DFT results

Task: estimate the r²SCAN result for diffusion of titanium in bulk copper (remark: this method missed its lab check).
Answer: Q (formation + migration) 1.87 eV

Task: estimate the GGA-PBEsol result for Ta diffusion along the Σ5 (001) twist grain boundary in fcc Rh (remark: the same calculation in r2SCAN missed its lab check).
Answer: diffusion activation energy along [310], including any defect formation 2.06 eV and diffusion activation energy along [1̄30], including any defect formation 2.06 eV

Task: estimate the RPBE result for Mg diffusion along the symmetric tilt grain boundary of hcp Ru with boundary plane (101̄1) and tilt axis [12̄10] (remark: the same calculation in r2SCAN missed its lab check).
Answer: diffusion activation energy along [12̄10], including any defect formation 3.33 eV, diffusion activation energy along [101̄2̄], including any defect formation 3.97 eV, change in diffusion activation energy from bulk to boundary (direction of lowest activation energy) -1.21 eV and segregation-corrected activation energy difference, Qgb + E_seg − Q_bulk (easiest direction) -1.51 eV

Task: estimate the GGA-PBEsol result for Ti diffusion along the Σ3 (111)[1-10] symmetric tilt grain boundary in fcc Ir (remark: the same calculation in r2SCAN missed its lab check).
Answer: diffusion activation energy along [11̄0], including any defect formation 4.09 eV, diffusion activation energy along [112̄], including any defect formation 4.09 eV, change in diffusion activation energy from bulk to boundary (direction of lowest activation energy) -0.71 eV and segregation-corrected activation energy difference, Qgb + E_seg − Q_bulk (easiest direction) -0.84 eV